Computed values

When cubic Mn₃Co₂ in P4₁32, No. 213 is calculated with r2SCAN, the formation energy is 0.0 eV per atom.
We ran r2SCAN on RbK2(CO3)F in C2 and found that its formation energy is -2.1 eV per atom.
We ran r2SCAN+rVV10 on cubic Na₆BaI₈ in Fm-3m, No. 225 and found that its formation energy is -1.6 eV per atom.
When LaRh2B2C in I4/mmm is calculated with r2SCAN, the formation energy is -0.7 eV per atom.